Calculated properties

Compound, Symmetry, System, Theory, Remark, Result
solid Ru(C5H4SiMe3)2 (C5H4SiMe3 has SMILES C[Si](C)(C)c1cc[cH-]c1), -, "molecular crystal, space group P21/c, 2 formula units per primitive cell, hypothetical packing copied from the Fe analogue", r²SCAN-D4//rev-vdW-DF2, the same calculation in rev-vdW-DF2 missed its lab check on differences between like compounds, "static energy of sublimation ΔE_sub, phonons and molecular vibrations excluded 111.7 kJ mol⁻¹; estimated sublimation enthalpy ΔH_sub at 298 K (static ΔE_sub − 2RT) 106.7 kJ mol⁻¹; D4 contribution to ΔE_sub (static) 80.1 kJ mol⁻¹"
IGZO (InGaZnO4), #10, "defect pair of an interstitial H atom and a Ga monovacancy, Ga and Zn ordered in rows, charge -1, spin 1/2, about C1 symmetry, nucleus: Ga with 5 O at 1.89 to 2.15 Å, 3.86 Å from the atom with the most spin", hybrid DFT (HSE06), this charge is never the stable one; the isotropic part lacks core polarization, isotropic hyperfine parameter a(⁶⁹Ga) -12.8 MHz; ⁶⁹Ga anisotropic hyperfine parameter b (A∥ = a + 2b) 1.52 MHz
electron-impact ion-pair formation from gas-phase Ru(OH) giving Ru⁺ + OH⁻, -, -, r²SCAN-D4//ωB97X-D3(BJ), not checked against measurements; an atom's spin-orbit lowering may be too small, thermodynamic threshold (T = 0 K) 9.25 eV
MoOCl4 on Cl/Mo(110) at an Cl precoverage of 8.0 atoms/nm², -, 1.12 nm² cell, rev-vdW-DF2, "this method missed its lab check on clean surfaces; the layer rearranges into a higher form than its reference, and a lower one may exist; an adsorbed state may be short-lived", E_ads (negative if bound) -1.33 eV
α-cristobalite SiO2(101) with 4.9 single silanols per nm², -, "N atom (in C16H42N4Zr; bonded to 2 C and Zr; one of 2 alike) of reacted Zr(NEt2)4 (turned into C16H42N4Zr (with H2 from the slab, on O)), coverage 0.61 per nm²", r²SCAN ΔSCF on r²SCAN+rVV10 geometries, not checked against measurements; other products may be lower, core-level N 1s binding-energy shift (relative to N bonded to 2 C and Zr in gaseous Zr(NEt2)4) 0.88 eV; initial-state part of the N 1s shift (relative to N bonded to 2 C and Zr in gaseous Zr(NEt2)4) 1.50 eV; final-state (screening) part of the N 1s shift (relative to N bonded to 2 C and Zr in gaseous Zr(NEt2)4) -0.62 eV
CH3CHCO* → CH2CHCO* + H* on Co(0001), -, -, harmonic transition-state theory on r²SCAN+rVV10//rev-vdW-DF2, the same calculation in rev-vdW-DF2 missed its lab check on barriers, "log10 of the rate constant of the forward reaction in s⁻¹ at 200 °C 8.0; log10 of the rate constant of the forward reaction in s⁻¹ at 300 °C 8.9; log10 of the rate constant of the forward reaction in s⁻¹ at 400 °C 9.4; common logarithm of the rate constant of the back reaction in s⁻¹ per site, at 300 °C and unit coverages 4.5; base-10 logarithm of the reactive sticking coefficient at 300 °C 0.0"
dissociation of adsorbed cyclo[CH(SiI3)CHCHCHCH] into adsorbed Cp and SiI3 on Si-terminated IrSi(011) (lattice parameters b < a < c), -, -, rev-vdW-DF2, not checked against measurements, Δ_rE for separately adsorbed species -1.05 eV
monoclinic HfO2, P21/c, "Hg on Hf's site, net spin 1 μB at charge -1 and 0 μB at charge -2", HISS, -, "mass-weighted lattice relaxation ΔQ between the -1 and -2 charge states 3.20 amu^½ Å; max. atomic displacement, -1/-2 0.16 Å"
wurtzite AlN with Gd on 16.7% of the cation sites, -, "(0001) film at -2% biaxial strain, one quasi-random Al40Gd8N48 cell", DFT (PBEsol), not checked against measurements, longitudinal acoustic velocity along c (open circuit) 8.43 km/s
CaCuIn2, Cmcm, "r2SCAN structure, axes a < c < b", DFT (r2SCAN), -, "resistivity–mean free path product for transport along a, constant-λ approximation 16.4 ×10⁻¹⁶ Ω m²; product of bulk resistivity and electron mean free path for current along b, with constant mean free path 21.5 ×10⁻¹⁶ Ω m²; (ρ₀λ)_c, constant mean free path 21.7 ×10⁻¹⁶ Ω m²; ρλ product (constant mean free path, from the direction-averaged conductivity) 19.5 ×10⁻¹⁶ Ω m²"
free-standing (-111) slab of monoclinic (P21/c) HfO2 with 6 cation layers, -, "bare, doped with 2 Al for Hf and 1 O vacancy per 44 Å² cell, dopants in the outermost cation layer", r²SCAN on r²SCAN+rVV10 geometries, the same calculation in r2SCAN+rVV10 missed its lab check, segregation energy relative to the film center (negative = favorable) -0.695 eV per Al
the Σ3 (774)/(558)[1-10] asymmetric tilt grain boundary in bcc Ta, -, -, RPBE, not checked against measurements; may depend on the cell's size, ideal work of separation 3.92 J/m2
beta-silicon nitride, #176, "defect pair of an interstitial H atom and Ge on the Si site, charge 0, spin 1/2, about Cs symmetry, nucleus: Si with 4 N at 1.71 to 1.74 Å, 2.91 Å from the atom with the most spin, mean of 2 alike", hybrid DFT (HSE06), this charge is never the stable one; the isotropic part lacks core polarization, smallest-magnitude principal value of the ²⁹Si hyperfine tensor 3.87 MHz; intermediate-magnitude principal value of the ²⁹Si hyperfine tensor 5.07 MHz; largest-magnitude principal value of the ²⁹Si hyperfine tensor 5.48 MHz
gas-phase dissociation GeCl(OEt)⁺ → GeCl⁺ + OEt, -, -, ωB97M-V//ωB97X-D3(BJ), not checked against measurements; a structure keeps a stray imaginary mode, D(0 K) 1.62 eV
lutetium monosilicide (LuSi), #63, "r2SCAN structure, axes c < a < b", DFT (PBEsol), -, Sharvin conductance per unit area through the (111) plane 0.580 ×10¹⁵ S/m²
Al, Fm-3m, "randomly placed Si atoms on Al sites, 12.0 per 100 lattice sites", DFT (PBEsol), -, theoretical density 2.83 g/cm³; volume change relative to the perfect crystal with the same number of lattice sites (uncertainty at least 0.5 percentage points) -1.9 %
the reaction CH3N(CH2)CH3* → CH3N(CH)CH3* + H* on Ir(111), -, -, harmonic transition-state theory on rev-vdW-DF2, this method missed its lab check on barriers, "log10 of the rate constant of the forward reaction in s⁻¹ at 200 °C 9.8; log10 of the rate constant of the forward reaction in s⁻¹ at 300 °C 10.4; log10 of the rate constant of the forward reaction in s⁻¹ at 400 °C 10.8; common logarithm of the rate constant of the back reaction in s⁻¹ per site, at 300 °C and unit coverages 6.8"
YAl3N4, #8, "B on the N site, an ordered alloy, on the 2a site with 2 Al + 2 Y neighbours at a mean 1.99 Å", hybrid DFT (HSE06), the host's gap may be too narrow, charge-state transition level (+2/+4) referenced to the VBM 0.93 eV; charge-state transition level (+2/+4) under the CBM 2.81 eV; charge-state transition level (−1/0) referenced to the VBM 3.55 eV; charge-state transition level (−1/0) under the CBM 0.19 eV
amorphous In-Ga-Zn oxide (In:Ga:Zn = 1:1:4), -, "O atom (bonded to 1 In and 3 Zn; 3.48 Å from the defect) at an O vacancy (charge 0; the missing O was bonded to 4 Zn; nearest metals Zn at 1.5 Å, Zn at 1.8 Å, Zn at 1.9 Å, Zn at 3.2 Å and Zn at 3.3 Å)", LAK on r²SCAN geometries, such values missed their lab check; a learned potential made the glass, ¹⁷O quadrupole coupling C_Q (eQV_zz/h) 2.90 MHz
the gas-phase reaction AuMe3(NCMe) → AuMe3 + MeCN, -, NCMe: acetonitrile, PBE0-D3(BJ), this method missed its lab check, DH_298 (bond dissociation enthalpy) 84.1 kJ mol⁻¹; reaction entropy at a temperature of 298 K and a pressure of 1 bar 135 J/(mol K)
"ZnO(10-10) (wurtzite, hydroxylated, terminal OH 3.0/nm², bridging OH 3.0/nm², H2O 3.0/nm²)", -, "band of the scissor of OH2 bonded to Zn (4 modes per cell), 1.3 nm² cell", r²SCAN+rVV10, not checked against measurements, infrared intensity per cell for polarization perpendicular to the surface 2.4 km/mol
wet-etch step in which HF in water breaks the Si-C bond of the SiC or SiCO model cluster Si(OH)3-CH2SiH3, -, "no further explicit waters, etchant at 1 mol/L, associative path", DLPNO-CCSD(T)/CBS//B3LYP-D4 plus ωB97M-V/SMD solvation, this method missed its lab check; the change with temperature is unreliable, "log₁₀(k_TST/s⁻¹) per bond (80 °C, [etchant] = 1 M) -12.8"
reaction Ru(PF3)* → Ru* + PF3* on Ru/Si-terminated CsCl-type RuSi(110), -, -, optB88-vdW//rev-vdW-DF2, the same calculation in rev-vdW-DF2 missed its lab check; the saddle has no imaginary mode on a rigid slab; the surface itself rearranges; an earlier saddle may be higher, "intrinsic activation energy of the surface step, from the adsorbed reactant 0.91 eV"
bilayer of α-In2Se3 (fourfold side down) in AbBcA CaAbC stacking, -, "sites lettered from the bottom, anions in capitals", optB86b-vdW, "not checked against measurements; rough, as the gap is nearly or fully closed; a layer's own planes slip at some shifts, so it may keep its form only by symmetry", vacuum-aligned VBM (upper-side vacuum) -6.442 eV; conduction band edge with respect to the vacuum level above the slab -6.463 eV